monoclinic Pb$_{5}$SnS$_{5}$Se [Pm, No. 6] was studied in r²SCAN (remark: doubtful: the gap is so narrow that the bands may be crossed or inverted), where its calculated VBM–CBM gap equals 0.11 eV.